First-principles data

Crystal & System & Method & Remark & Result \\
\hline
Pb-doped, O-deficient tetragonal Hf$_{0.5}$Zr$_{0.5}$O$_{2}$ (P42/nmc) with Pb on 9.38% of cation sites and compensating vacancies on 4.69% of O sites & σ = 0, single SQS configuration, Zr$_{15}$Hf$_{14}$Pb$_{3}$O$_{61}$ & GGA-PBEsol & the same calculation in r2SCAN+rVV10 missed its lab check; the tetragonal cell is distorted, and is tetragonal only on average & average clamped static dielectric constant 30.2; lowest principal clamped static permittivity ε^S 26.1; intermediate principal component of the static permittivity tensor (clamped) 31.0; maximum principal value of the clamped static dielectric tensor (constant strain) 33.5 \\
La/P co-doped tetragonal HfO$_{2}$ (P42/nmc) with 9.38% La and 9.38% P on the cation sites & σ = 0, single SQS configuration, Hf$_{26}$La$_{3}$P$_{3}$O$_{64}$ & LDA & the same calculation in r2SCAN+rVV10 missed its lab check; the tetragonal cell is distorted, and is tetragonal only on average & average clamped static dielectric constant 31.6; lowest principal clamped static permittivity ε^S 25.0; intermediate principal component of the static permittivity tensor (clamped) 29.2; maximum principal value of the clamped static dielectric tensor (constant strain) 40.6 \\
monoclinic HfO$_{2}$ (P21/c) alloyed with Ce at 6.25% of the metal sites & in-plane lattice fixed to the polar phase's (111) plane at +2% biaxial strain, most stable orientation of this phase, one Hf$_{30}$Ce$_{2}$O$_{64}$ special quasirandom structure & r2SCAN+rVV10 & not checked against measurements & average clamped static dielectric constant 19.5; out-of-plane static permittivity at fixed strain, long axis about 55° and twofold axis about 55° from the film normal, with the normal inside the obtuse monoclinic angle 20.4; direction-averaged optical permittivity 4.86; lowest principal clamped static permittivity ε^S 16.7; intermediate principal component of the static permittivity tensor (clamped) 20.4; maximum principal value of the clamped static dielectric tensor (constant strain) 21.4 \\
Hf$_{0.5}$Zr$_{0.5}$O$_{2}$ (polar orthorhombic Pca2₁) doped with Sc on 6.25% of the cation sublattice and charge-balanced by vacancies on 1.56% of O sites & (111) epitaxial film, +3% biaxial strain, alloy modeled by one Hf$_{15}$Zr$_{15}$Sc$_{2}$O$_{63}$ SQS & LDA & not checked against measurements & average clamped static dielectric constant 28.8; low-frequency dielectric constant along the growth direction at constant strain 28.3; direction-averaged optical permittivity 5.26; clamped static relative permittivity along a (long axis) 22.0; κ along b (static, fixed strain) 29.9; static relative permittivity ε$_{r}$ along the polar c-axis at constant strain 34.7 \\
polar orthorhombic (Pca2_1) Hf$_{0.5}$Zr$_{0.5}$O$_{2}$, Al on 12.5% of cation sites, Ge on 6.25% of cation sites, compensating O vacancies on 3.12% of O sites & σ = 0, single SQS configuration, Hf$_{13}$Zr$_{13}$Al$_{4}$Ge$_{2}$O$_{62}$ & GGA-PBEsol & the polar phase is strongly distorted & average clamped static dielectric constant 24.0; clamped static relative permittivity along a (long axis) 20.4; κ along b (static, fixed strain) 24.5; static relative permittivity ε$_{r}$ along the polar c-axis at constant strain 27.0 \\
polar o-HfO$_{2}$ co-doped with cation-site Al (6.25%) and anion-site F (3.12%) & σ = 0, single SQS configuration, Hf$_{30}$Al$_{2}$O$_{62}$F$_{2}$ & GGA-PBEsol & - & average clamped static dielectric constant 23.1; clamped static relative permittivity along a (long axis) 21.2; κ along b (static, fixed strain) 24.5; static relative permittivity ε$_{r}$ along the polar c-axis at constant strain 23.6 \\
Hf$_{0.5}$Zr$_{0.5}$O$_{2}$:(In,Nb) in the polar Pca2₁ phase, on 12.5% and 12.5% of cation sites respectively & σ = 0, single SQS configuration, Hf$_{12}$Zr$_{12}$In$_{4}$Nb$_{4}$O$_{64}$ & LDA & - & average clamped static dielectric constant 24.3; clamped static relative permittivity along a (long axis) 21.6; κ along b (static, fixed strain) 26.5; static relative permittivity ε$_{r}$ along the polar c-axis at constant strain 24.8 \\
anatase TiO$_{2}$ supercell of 16 formula units with 1 Ti replaced by Mg and 2 H added interstitially & lowest-energy configuration in the search, zero-stress geometry, symmetry P1, a ≤ b along the parent anatase axes, single-domain crystal at constant strain, 0 K & LDA & the same calculation in r2SCAN+rVV10 missed its lab check & mean zero-frequency dielectric permittivity ε(0) 40.0; static k-value in the a direction 46.7; static dielectric constant along b 49.1; static permittivity parallel to the c axis 24.1 \\
Sn-doped m-ZrO$_{2}$ (space group P21/c), 3.12 cat.% Sn, with uncompensated O vacancies at 1.56% of O sites & σ = 0, single SQS configuration, Zr$_{31}$SnO$_{63}$ & r²SCAN & not checked against measurements & average clamped static dielectric constant 20.9; direction-averaged optical permittivity 4.97; lowest principal clamped static permittivity ε^S 17.3; intermediate principal component of the static permittivity tensor (clamped) 21.9; maximum principal value of the clamped static dielectric tensor (constant strain) 23.4 \\
tetragonal (P42/nmc) HfO$_{2}$ doped with La on 6.25% of the cation sites, with compensating vacancies on 1.56% and uncompensated vacancies on 1.56% of the O sites & σ = 0, single SQS configuration, Hf$_{30}$La$_{2}$O$_{62}$ & HSE06 & the same calculation in r2SCAN+rVV10 missed its lab check; the tetragonal cell is distorted, and is tetragonal only on average & average clamped static dielectric constant 34.0; lowest principal clamped static permittivity ε^S 23.9; intermediate principal component of the static permittivity tensor (clamped) 31.3; maximum principal value of the clamped static dielectric tensor (constant strain) 46.9 \\
Y/Nb co-doped tetragonal HfO$_{2}$ (P42/nmc) with 6.25% Y and 6.25% Nb on the cation sites & in-plane lattice fixed to the polar phase's (001) plane at -2% biaxial strain, most stable orientation of this phase, one Hf$_{28}$Y$_{2}$Nb$_{2}$O$_{64}$ special quasirandom structure & r²SCAN & the same calculation in r2SCAN+rVV10 missed its lab check; the tetragonal cell is distorted, and is tetragonal only on average & average clamped static dielectric constant 37.2; static relative permittivity perpendicular to the film (constant strain, fourfold axis normal to the film) 18.8; lowest principal clamped static permittivity ε^S 18.6; intermediate principal component of the static permittivity tensor (clamped) 33.0; maximum principal value of the clamped static dielectric tensor (constant strain) 59.9 \\
tetragonal (P42/nmc) ZrO2 with Sc on 6.25% of the cation sites and F on 3.12% of the anion sites & stress-free, one quasi-random Zr30Sc2O62F2 cell & LDA & the same calculation in r2SCAN+rVV10 missed its lab check & average clamped static dielectric constant 40.6; lowest principal clamped static permittivity ε^S 20.4; intermediate principal component of the static permittivity tensor (clamped) 48.5; maximum principal value of the clamped static dielectric tensor (constant strain) 53.0 \\
P42/nmc HfO$_{2}$ containing 12.5 cation% Gd, 6.25 cation% Ti and compensating vacancies on 3.12% of O sites & σ = 0, single SQS configuration, Hf$_{26}$Gd$_{4}$Ti$_{2}$O$_{62}$ & LDA & the same calculation in r2SCAN+rVV10 missed its lab check; the tetragonal cell is distorted, and is tetragonal only on average; nearer to cubic than to tetragonal & average clamped static dielectric constant 23.5; lowest principal clamped static permittivity ε^S 20.8; intermediate principal component of the static permittivity tensor (clamped) 23.9; maximum principal value of the clamped static dielectric tensor (constant strain) 25.8 \\
ZrO$_{2}$:(Lu,Ta) in the polar Pca2₁ phase, on 12.5% and 12.5% of cation sites respectively & σ = 0, single SQS configuration, Zr$_{24}$Lu$_{4}$Ta$_{4}$O$_{64}$ & HSE06 & - & average clamped static dielectric constant 25.3; clamped static relative permittivity along a (long axis) 21.4; κ along b (static, fixed strain) 27.7; static relative permittivity ε$_{r}$ along the polar c-axis at constant strain 26.8 \\
monoclinic P21/c ZrO$_{2}$ with 9.38% cation-site Cd doping and 4.69% of O sites vacant for charge compensation & σ = 0, single SQS configuration, Zr$_{29}$Cd$_{3}$O$_{61}$ & LDA & - & average clamped static dielectric constant 19.6; lowest principal clamped static permittivity ε^S 17.2; intermediate principal component of the static permittivity tensor (clamped) 20.1; maximum principal value of the clamped static dielectric tensor (constant strain) 21.7 \\
polar orthorhombic (Pca21) ZrO$_{2}$ with Ce on 12.5% of the cation sites & σ = 0, single SQS configuration, Zr$_{28}$Ce$_{4}$O$_{64}$ & r2SCAN+rVV10 & - & average clamped static dielectric constant 27.9; clamped static relative permittivity along a (long axis) 23.3; κ along b (static, fixed strain) 28.9; static relative permittivity ε$_{r}$ along the polar c-axis at constant strain 31.6 \\
polar orthorhombic (Pca21) HfO2 with Sc on 12.5% of the cation sites and compensating vacancies on 3.12% of the O sites & (111) film at 0% biaxial strain, one quasi-random Hf28Sc4O62 cell & r2SCAN+rVV10 & not checked against measurements & average clamped static dielectric constant 21.4; low-frequency dielectric constant along the growth direction at constant strain 21.0; direction-averaged optical permittivity 4.67; clamped static relative permittivity along a (long axis) 19.0; κ along b (static, fixed strain) 21.5; static relative permittivity ε$_{r}$ along the polar c-axis at constant strain 23.6 \\
monoclinic (P21/c) HfO2 with Al on 6.25% of the cation sites and Ta on 6.25% of the cation sites & clamped to the polar phase's (001) plane at +2% biaxial strain, in its own lowest orientation, one quasi-random Hf28Al2Ta2O64 cell & LDA & not checked against measurements & average clamped static dielectric constant 18.0; clamped out-of-plane static permittivity, with the long and twofold axes both in the film plane 20.4; direction-averaged optical permittivity 4.97; lowest principal clamped static permittivity ε^S 15.1; intermediate principal component of the static permittivity tensor (clamped) 18.3; maximum principal value of the clamped static dielectric tensor (constant strain) 20.5 \\
monoclinic Hf$_{0.5}$Zr$_{0.5}$O$_{2}$ (P21/c) alloyed with Si at 6.25% of the metal sites & in-plane lattice fixed to the polar phase's (001) plane at -3% biaxial strain, most stable orientation of this phase, one Hf$_{15}$Zr$_{15}$Si$_{2}$O$_{64}$ special quasirandom structure & LDA & not checked against measurements; the monoclinic phase is strongly distorted & average clamped static dielectric constant 18.5; out-of-plane static permittivity at fixed strain, long axis along the film normal and twofold axis in plane 17.1; direction-averaged optical permittivity 5.07; lowest principal clamped static permittivity ε^S 16.4; intermediate principal component of the static permittivity tensor (clamped) 17.5; maximum principal value of the clamped static dielectric tensor (constant strain) 21.7 \\
P21/c HfO$_{2}$ with 3.12% of the cations replaced by Sc and 3.12% by Nb & σ = 0, single SQS configuration, Hf$_{30}$ScNbO$_{64}$ & LDA & - & average clamped static dielectric constant 17.9; lowest principal clamped static permittivity ε^S 14.5; intermediate principal component of the static permittivity tensor (clamped) 18.5; maximum principal value of the clamped static dielectric tensor (constant strain) 20.6 \\
Ge-doped t-ZrO$_{2}$ (P42/nmc) at 6.25% of cation sites, with dopants filling successive neighbouring cation planes perpendicular to the polar-phase b axis & fully relaxed Zr$_{30}$Ge$_{2}$O$_{64}$ supercell & LDA & the same calculation in r2SCAN+rVV10 missed its lab check & average clamped static dielectric constant 30.7; lowest principal clamped static permittivity ε^S 27.9; intermediate principal component of the static permittivity tensor (clamped) 28.0; maximum principal value of the clamped static dielectric tensor (constant strain) 36.3 \\
Mg-substituted anatase TiO$_{2}$ with 1 Mg on the Ti sublattice and 1 vacancy on the O sublattice per 8 f.u. & energetically preferred among the configurations studied, no residual stress, space group No. 8 (Cm), a ≤ b (ideal anatase host axes), monodomain at 0 K with strain held fixed & r2SCAN+rVV10 with PBEsol's Born charges and ε∞ & this method missed its lab check; the anatase cell is probably only metastable; the cell is polar, so this may be a frozen ferroelectric's response & mean zero-frequency dielectric permittivity ε(0) 41.0; static k-value in the a direction 38.5; static dielectric constant along b 64.4; static permittivity parallel to the c axis 20.3 \\
monoclinic (P21/c) Hf0.5Zr0.5O2 with Y on 12.5% of the cation sites and Ta on 12.5% of the cation sites & stress-free, one quasi-random Hf12Zr12Y4Ta4O64 cell & HSE06 & - & average clamped static dielectric constant 18.9; lowest principal clamped static permittivity ε^S 15.7; intermediate principal component of the static permittivity tensor (clamped) 19.5; maximum principal value of the clamped static dielectric tensor (constant strain) 21.6 \\
polar Pca2₁ phase of HfO$_{2}$ doped with N on 6.25% of anion sites and compensated by vacancies on 3.12% of O sites & fully relaxed Hf$_{32}$O$_{58}$N$_{4}$ supercell & HSE06 & - & average clamped static dielectric constant 23.7; clamped static relative permittivity along a (long axis) 19.6; κ along b (static, fixed strain) 24.3; static relative permittivity ε$_{r}$ along the polar c-axis at constant strain 27.2 \\